Simulation summary

fragmentation of surface-bound SiF2N(CH3)2 into N(CH3)2 and SiF2 adsorbates on ZrSi2(021) (Si as the terminating layer, unit cell edges c < a < b) by harmonic transition-state theory on optB88-vdW//rev-vdW-DF2 (remark: the same calculation in rev-vdW-DF2 missed its lab check on barriers) → log10 of the forward rate constant in s⁻¹ (200 °C) 4.9, log10 of the forward rate constant in s⁻¹ (300 °C) 6.2, log10 of the forward rate constant in s⁻¹ (400 °C) 7.2, log10 of the backward rate constant in s⁻¹ (300 °C, per site at unit coverages) 4.4